Computed values

WS2, isolated sheet, two layers, turned 180°, S over S; PW91; ionization potential 5.5 eV